{"formula": "Mo(110) with 25% of its top-layer atoms replaced by Ti", "xc": "r2SCAN+rVV10", "remark": "the added element's arrangement is assumed", "vacuum work function [eV]": 4.68}
{"formula": "two layers of pseudomorphic Cu on Ru(0001)", "xc": "DFT (PBEsol)", "remark": "the added element's arrangement is assumed", "vacuum work function [eV]": 4.61}
{"formula": "cubic nickel monoaluminide", "sg": "No. 221", "case": "(2 -1 1) face, unreconstructed, vicinal to Al-ended (100), third lowest-energy edge termination in PBEsol at midway chemical potentials, whose least coordinated atom is Al with 4 neighbours, with 1 more Al atom per period than the crystal and its terraces would have", "xc": "DFT (PBEsol)", "remark": "not checked against measurements", "vacuum work function [eV]": 4.44}
{"formula": "TaSi2", "sg": "P6422", "case": "(10-11) surface, outer planes as cut: Si/TaSi/Ta/TaSi at depths of 0.0/0.5/1.1/1.7 Å", "xc": "rev-vdW-DF2", "remark": "not checked against measurements", "vacuum work function [eV]": 4.73, "experimental value": "TaSi2 (P6222): work function = 4.71 eV (298 K)"}
{"formula": "monoclinic CuAl(111) surface", "sg": "No. 12", "case": "outer planes as cut: Al2/Cu/AlCu/Cu at depths of 0.0/0.8/1.1/1.4 Å, axes: 12.1 × 4.1 × 6.9 Å", "xc": "RPBE//rev-vdW-DF2", "remark": "not checked against measurements", "vacuum work function [eV]": 4.28}
{"formula": "Ir(111) under 1.5% of biaxial tension", "xc": "r2SCAN+rVV10", "remark": "the program warned about an electronic state", "vacuum work function [eV]": 5.58}
{"formula": "hexagonal niobium disilicide(11-21) surface", "sg": "No. 181", "case": "outer planes as cut: NbSi/Si/Si/NbSi at depths of 0.0/0.1/1.5/1.6 Å", "xc": "rev-vdW-DF2", "remark": "not checked against measurements", "vacuum work function [eV]": 4.44, "experimental value": "NbSi2 (P6222): work function = 4.2 eV"}
{"formula": "cubic platinum dialuminide(111) surface", "sg": "No. 225", "case": "outer planes as cut: Al/Al/Pt/Al at depths of 0.0/1.7/2.6/3.4 Å", "xc": "r2SCAN+rVV10//rev-vdW-DF2", "remark": "not checked against measurements", "vacuum work function [eV]": 4.47}
{"formula": "orthorhombic dinickel silicide(001) surface", "sg": "No. 62", "case": "outer planes as cut: Ni/Si/Ni/Ni at depths of 0.0/0.6/1.0/1.9 Å, axes: 5.0 × 3.7 × 7.0 Å", "xc": "r2SCAN+rVV10//rev-vdW-DF2", "remark": "not checked against measurements", "vacuum work function [eV]": 4.77, "experimental value": "Ni2Si (Pnma): work function = 4.79 eV (polycrystal)"}
{"formula": "RhSi", "sg": "Pnma", "case": "(001) surface, outer planes as cut: Si/Rh/Rh/Si at depths of 0.0/0.9/1.5/2.5 Å, axes: 5.6 × 3.1 × 6.4 Å", "xc": "rev-vdW-DF2", "remark": "not checked against measurements", "vacuum work function [eV]": 4.90}
{"formula": "(111) surface of copper covered by one quarter of a monolayer of chlorine", "xc": "r2SCAN+rVV10", "remark": "the added element's arrangement is assumed", "vacuum work function [eV]": 5.34}
{"formula": "cubic wolfram", "sg": "No. 229", "case": "(6 5 -1) face, vicinal to (110), no surface reconstruction", "xc": "DFT (PBEsol)", "remark": "not checked against measurements", "vacuum work function [eV]": 4.75}
{"formula": "tetragonal diplatinum silicide(213) surface", "sg": "No. 139", "case": "outer planes as cut: Si/Pt/Pt/Si at depths of 0.0/0.3/1.0/1.3 Å, axes: 4.0 × 4.0 × 6.0 Å", "xc": "r2SCAN+rVV10//rev-vdW-DF2", "remark": "not checked against measurements", "vacuum work function [eV]": 5.17, "experimental value": "Pt2Si (I4/mmm): work function = 5.6 eV (approximate mid-value of reported values)"}
{"formula": "Ni2Al3", "sg": "P-3m1", "case": "(11-21) surface, outer planes as cut: Ni/Al/Ni/Al at depths of 0.0/0.3/0.5/0.9 Å, axes: 4.0 × 4.0 × 4.9 Å", "xc": "RPBE//rev-vdW-DF2", "remark": "not checked against measurements", "vacuum work function [eV]": 4.27}
{"formula": "tetragonal tungsten silicide(103) surface", "sg": "No. 139", "case": "axes: 3.2 × 3.2 × 7.9 Å", "xc": "optB88-vdW//rev-vdW-DF2", "remark": "not checked against measurements", "vacuum work function [eV]": 4.73, "experimental value": "WSi2 (I4/mmm): work function = 4.7 eV (approximate mid-value of reported values)"}
{"formula": "hexagonal dipalladium silicide(20-21) surface", "sg": "No. 189", "case": "outer planes as cut: Pd/Pd/Si/Pd at depths of 0.0/0.6/0.7/1.0 Å", "xc": "RPBE//rev-vdW-DF2", "remark": "not checked against measurements", "vacuum work function [eV]": 4.55, "experimental value": "Pd2Si (P-62m): work function = 5.1 eV"}
{"formula": "cobalt disilicide(223) surface", "case": "fluorite-type, no reconstruction, stepped surface with (111) terraces ending in a full Si-Co-Si layer, edge termination ranked third in stability by PBEsol at the midpoint of the chemical potential range, minimum coordination number 4 (on Co), Si-deficient by 1 atom per period with respect to the crystal and its terraces", "xc": "DFT (PBEsol)", "remark": "not checked against measurements", "vacuum work function [eV]": 4.76}
{"formula": "hexagonal vanadium disilicide(10-13) surface", "sg": "No. 180", "case": "outer planes as cut: Si2/Si/V2/Si at depths of 0.0/0.3/0.6/1.0 Å", "xc": "r2SCAN+rVV10//rev-vdW-DF2", "remark": "not checked against measurements", "vacuum work function [eV]": 4.93, "experimental value": "VSi2 (P6222): work function = 3.2 eV (298 K)"}
{"formula": "2 ML of pseudomorphic Ru on Rh(111)", "xc": "r2SCAN+rVV10", "remark": "the slab's magnetism may be an artefact; the added element's arrangement is assumed", "vacuum work function [eV]": 5.01}
{"formula": "orthorhombic nickel monosilicide(201) surface", "sg": "No. 62", "case": "outer planes as cut: Ni/Si/Ni/Ni at depths of 0.0/0.2/0.3/1.1 Å, axes: 5.2 × 3.4 × 5.6 Å", "xc": "rev-vdW-DF2", "remark": "not checked against measurements", "vacuum work function [eV]": 4.90, "experimental value": "NiSi (Pnma): work function = 4.82 eV"}
{"formula": "hexagonal WAl5(10-12) surface", "sg": "No. 182", "case": "outer planes as cut: AlW/Al2/AlW/Al2 at depths of 0.0/0.5/1.0/1.5 Å", "xc": "RPBE//rev-vdW-DF2", "remark": "not checked against measurements", "vacuum work function [eV]": 4.15}
{"formula": "cubic ruthenium monoaluminide", "sg": "No. 221", "case": "(5 4 -1) face, vicinal to (110), no surface reconstruction", "xc": "RPBE on rescaled PBEsol geometries", "remark": "not checked against measurements", "vacuum work function [eV]": 4.52}
{"formula": "Al(111) under 1.5% of biaxial tension", "xc": "DFT (PBEsol)", "vacuum work function [eV]": 4.03}
{"formula": "Ta (100)", "xc": "DFT (PBEsol)", "vacuum work function [eV]": 3.87}